Simulation summary

At the transition-state theory on HSE06-D3(BJ)//r²SCAN+rVV10 level, the etch step HF(g) → F (on 1 Zr) + H (on 1 O) (HF splitting its H-F bond, starting over Zr and O) on hydroxylated monoclinic ZrO₂(-111) with 2.3 terminal OH, 2.3 bridging OH and 2.3 H₂O per nm² (periodic slab with a lateral area of 1.33 nm²) (remark: not checked against measurements) shows a log₁₀ of the surface reaction rate constant k (s⁻¹) from the adsorbed state at 25 °C of 11.7, a log₁₀ of the surface reaction rate constant k (s⁻¹) from the adsorbed state at 250 °C of 12.1 and a log₁₀ of the surface reaction rate constant k (s⁻¹) from the adsorbed state at 600 °C of 12.3. According to transition-state theory on HSE06-D3(BJ)//r²SCAN+rVV10 with a ωB97M-V cluster correction, the reaction O-H* + O-Zr(NEt2)3* → (O)2Zr(NEt2)2* + HNEt2 (later ligand exchange; following O-H* + Zr(NEt2)4 → O-Zr(NEt2)3* + HNEt2; the grafted Zr is bonded to one O of the surface) on a-SiO₂ at a surface coverage of 4.1 OH/nm² (periodic cell with a 1.45 nm² cross section) (remark: r2SCAN+rVV10 missed its lab check on barriers; may be largely strain; one patch of a glass that a learned potential made) has a common logarithm of the barrier-crossing rate coefficient in s⁻¹ at 100 °C of 11.8.